1. rock salt HfC [Fm-3m], [001] axis strained uniaxially by -2%: PBE density of electronic states g(E) within roughly 0.2 eV on either side of the Fermi level 0.140 states/eV per atom, E_strain 8.331 meV/atom, stress along the uniaxial loading direction (positive for tension) -10.54 GPa
2. WTaSe4, two-dimensional (2D) nanosheet, in-plane strain: +1.5%, biaxial: r2SCAN density of electronic states g(E) within roughly 0.2 eV on either side of the Fermi level 0.448 states/eV per atom
3. alpha-AlLiO2, -2.4% (0001) biaxial strain: PBEsol static dielectric constant ε_0 10
4. ordered Sc0.5Al0.5N [Pna21]: PBEsol volume per atom 12 Å³/atom
5. ZrCo2SrO6 [P4/mmm], pressure: 9 GPa: PBE calculated band gap 0.0 eV
6. PbCaHf2O6 [P4/mmm]: PBEsol (remark: without LO-TO splitting) highest Γ-point phonon frequency 844 1/cm
7. ZnBe3O3Se [Pm]: PBE volume per atom 11 Å³/atom
8. TaTe4 [P4/mcc]: PBEsol heat of formation -0.3 eV/atom
9. VNbCSi [R3m]: PBEsol heat of formation -0.5 eV/atom
10. ordered Hf0.25Ti0.75Si2 [C222]: PBE a-axis lattice constant 4.871 Å, b-axis lattice constant 8.664 Å, lattice parameter c 8.371 Å, D_calc 5.140 g/cm³, mean nearest-neighbor separation 2.569 Å, minimum first-shell coordination distance d_min of Si 2.557 Å
11. ordered Mg0.5Zn0.5O [P3m1]: rigid-ion Morse (force field) (remark: without LO-TO splitting) highest Γ-point phonon frequency 637 1/cm
12. TaScO4 [P-4m2]: PBEsol heat of formation -3.2 eV/atom
13. Co3Ni [P2/m]: PBEsol volume per atom 10 Å³/atom
14. tetragonal BaNi2As2 [I4/mmm]: SCAN density of electronic states g(E) within roughly 0.2 eV on either side of the Fermi level 0.694 states/eV per atom
15. Pb3SnZr2O9 [Cmmm]: MACE-MPA-0 (machine-learned potential) heat of formation -2.2 eV/atom
16. ordered Si0.5Ge0.5 [P63mc], -4.5% (0001) biaxial strain: PBE calculated band gap 0.0 eV [observed: Si0.5Ge0.5 (alloy, amorphous): optical gap = 1.45 eV (film, hydrogenated a-Si,Ge:H, about 50 at.% Ge, glow discharge, Tauc plot)]